ZnSiAs2 (space group P-42c) was studied in r2SCAN meta-GGA, where its r2SCAN-calculated ε_inf equals 11.19. When ZnSiAs2 (I-42d) is measured, the electronic permittivity is 10.475 (along c).
Within r2SCAN+D4, monoclinic GeS (space group No. 12) is found to have a theoretical Kane parameter E_p for the transition across the lowest direct bandgap of 0.21 eV.